First-principles data

We ran HSE06 ΔSCF on r2SCAN+rVV10 geometries on a Cl atom (bonded to B; accepting 2 H bonds from O; one of 3 alike) of intact adsorbed BCl3 on hydroxyl-covered MgO(111) bearing 13.1 bridge-bonded OH per nm² (coverage = 1.09/nm2) (remark: its lab check passed, but had no case like this; a bond of the surface opens) and found that its binding energy E_b of the chlorine 2p3/2 level with respect to the vacuum level of the surface without adsorbates (calibrated to one measured line) is 201.64 eV.

When a Cl atom (bonded to Hf, and to Zn of the surface; one of 2 alike) of intact adsorbed HfCl4 on bare zinc-blende ZnS(110) (coverage = 0.82/nm2) is calculated with r2SCAN ΔSCF on r2SCAN+rVV10 geometries (remark: its lab check passed, but had no case like this), the binding energy E_b of the chlorine 2p3/2 level with respect to the vacuum level of the surface without adsorbates (calibrated to one measured line) is 204.36 eV.

We ran PBEsol ΔSCF on r2SCAN+rVV10 geometries on a Cl atom (bonded to Mo; one of 2 alike) of intact adsorbed MoO2Cl2 on AlN(0001) with 3/4 ML of F (1 ML = one per top-layer Al atom) (coverage = 1.00/nm2) (remark: its lab check passed, but had no case like this; the slab has an unscreened polarization field; the slab's own field lowers the top's lines by roughly 0.55 eV against the substrate's; a bond of the surface opens; less sure, as electrons probably drifted into a level that the hole pulls down) and found that its binding energy E_b of the chlorine 2p3/2 level with respect to the vacuum level of the surface without adsorbates (calibrated to one measured line) is 205.87 eV.

When a Cl atom (bonded to Si of the surface) of reacted ClF3 (split into Cl (on Si) and 3 × F (on Si)) on Si(100)-(2×1), with one F on each dimer atom (coverage 0.85 per nm²) is calculated with r2SCAN ΔSCF on r2SCAN+rVV10 geometries (remark: other products may be lower), the binding energy E_b of the chlorine 2p3/2 level with respect to the vacuum level of the surface without adsorbates (calibrated to one measured line) is 205.74 eV.

When a Cl atom (in BCl2; bonded to B) of the adsorbed product of the step BCl3 → BCl2* + Cl* on clean Cu(111) (coverage = 1.14/nm2) is calculated with RPBE ΔSCF on r2SCAN+rVV10 geometries (remark: its lab check passed, but had no case like this; the product may have lower forms), the Cl 2p3/2 core-level binding energy (CLBE, Fermi-level reference, aligned to one measured peak) is 199.02 eV.

When a Cl atom (in ClMoO2; bonded to Mo) of the adsorbed product of the step MoO2Cl2 → MoO2Cl* + Cl* on bare Au(111) (coverage 0.86 per nm²) is calculated with PBEsol ΔSCF on r2SCAN+rVV10 geometries (remark: its lab check passed, but had no case like this; the real surface's full reconstruction is left out; the product may have lower forms), the Cl 2p3/2 core-level binding energy (CLBE, Fermi-level reference, aligned to one measured peak) is 198.30 eV.

We ran PBEsol ΔSCF on r2SCAN+rVV10 geometries on a Cl atom (bonded to 2 Zn of the surface; Cl-surface Zn 2.25 to 2.47 Å) of the adsorbed product of the step TiCl3* → TiCl2* + Cl* (earlier: TiCl4 dissociates at its bond to Cl) on pristine wurtzite ZnO(10-10) (coverage = 0.75/nm2) (remark: its lab check passed, but had no case like this; the product may have lower forms) and found that its binding energy E_b of the chlorine 2p3/2 level with respect to the vacuum level of the surface without adsorbates (calibrated to one measured line) is 204.51 eV.

We ran r2SCAN ΔSCF on r2SCAN+rVV10 geometries on a Cl atom (bonded to B) of intact adsorbed BCl3 on clean, distorted cubic TaN(100) surface (coverage = 0.65/nm2) (remark: its lab check passed, but had no case like this; the thin slab distorts; the surface is metastable, as it has a lower form; the slab is probably too thin, so it may be 0.4 eV off; a bond of the surface opens) and found that its Cl 2p3/2 core-level binding energy (CLBE, Fermi-level reference, aligned to one measured peak) is 200.38 eV.

When a Cl atom (bonded to Cl, and to O and Hf of the surface) of intact adsorbed Cl2 on bare monoclinic HfO2(001) (coverage 0.95 per nm²) is calculated with r2SCAN ΔSCF on r2SCAN+rVV10 geometries (remark: its lab check passed, but had no case like this; the surface is metastable, as it has a lower form; partly dissociated, with a bond stretched by over 18%; at best metastable, as a reacted form is lower; a bond of the surface opens; less sure, as electrons probably drifted into a level that the hole pulls down), the binding energy E_b of the chlorine 2p3/2 level with respect to the vacuum level of the surface without adsorbates (calibrated to one measured line) is 206.55 eV.

We ran RPBE ΔSCF on r2SCAN+rVV10 geometries on a Cl atom (in Cl4Mo; bonded to Mo, and to Pd of the surface; one of 4 alike) of the adsorbed product of the step MoCl5 → MoCl4* + Cl* on bare Pd(111) (coverage 0.95 per nm²) (remark: its lab check passed, but had no case like this; may be in another magnetic state; the product may have lower forms) and found that its Cl 2p3/2 core-level binding energy (CLBE, Fermi-level reference, aligned to one measured peak) is 197.96 eV.

We ran HSE06 ΔSCF on r2SCAN+rVV10 geometries on a Cl atom (bonded to 2 La of the surface; accepting 3 H bonds from O) of reacted SiMe3Cl (split into C3H9Si (on O) and Cl (on La)) on hydroxylated (0001) surface of hexagonal La2O3 with 10.0 OH groups per nm² (coverage = 0.83/nm2) (remark: its lab check passed, but had no case like this; one of several forms of this termination; the surface is metastable, as it has a lower form; other products may be lower; a little less sure, as it converged slowly) and found that its binding energy E_b of the chlorine 2p3/2 level with respect to the vacuum level of the surface without adsorbates (calibrated to one measured line) is 201.39 eV.

We ran HSE06 ΔSCF on r2SCAN+rVV10 geometries on a Cl atom (bonded to Zr; one of 4 alike) of intact adsorbed ZrCl4 on low quartz SiO2(10-10) with 7.6 vicinal hydroxyls per nm² (coverage = 0.76/nm2) (remark: its lab check passed, but had no case like this) and found that its binding energy E_b of the chlorine 2p3/2 level with respect to the vacuum level of the surface without adsorbates (calibrated to one measured line) is 204.76 eV.

When a Cl atom (bonded to 3 Pt of the surface; one of 2 alike) of the adsorbed product of the step SiH2Cl* → SiH2* + Cl* (earlier: SiH2Cl2 dissociates at its bond to Cl) on clean Pt(111) (coverage = 0.94/nm2) is calculated with r2SCAN ΔSCF on r2SCAN+rVV10 geometries (remark: its lab check passed, but had no case like this; the program warned about the relaxation's electronic state; the product may have lower forms), the Cl 2p3/2 core-level binding energy (CLBE, Fermi-level reference, aligned to one measured peak) is 198.24 eV.

When a Cl atom (bonded to Al, and to Ga of the surface) of intact adsorbed AlMe2Cl on bare GaAs(110) (coverage 0.74 per nm²) is calculated with r2SCAN ΔSCF on r2SCAN+rVV10 geometries (remark: its lab check passed, but had no case like this), the binding energy E_b of the chlorine 2p3/2 level with respect to the vacuum level of the surface without adsorbates (calibrated to one measured line) is 204.03 eV.

We ran RPBE ΔSCF on r2SCAN+rVV10 geometries on a Cl atom (bonded to Si, and to Ru of the surface; one of 2 alike) of intact adsorbed SiMe2Cl2 on clean Ru(0001) (coverage = 0.99/nm2) (remark: its lab check passed, but had no case like this; at best metastable, as a reacted form is lower) and found that its Cl 2p3/2 core-level binding energy (CLBE, Fermi-level reference, aligned to one measured peak) is 200.29 eV.

We ran RPBE ΔSCF on r2SCAN+rVV10 geometries on a Cl atom (bonded to Mo, and to 2 Rh of the surface; one of 2 alike) of intact adsorbed MoCl5 on bare Rh(111) (coverage 1.01 per nm²) (remark: its lab check passed, but had no case like this; includes a rearrangement of the slab) and found that its Cl 2p3/2 core-level binding energy (CLBE, Fermi-level reference, aligned to one measured peak) is 198.66 eV.